Bi₂BeK₄ in R3̄m, rhombohedral | a fit to the RPA's screening (on r²SCAN's bands) | reciprocal screening length: 1.00 Å⁻¹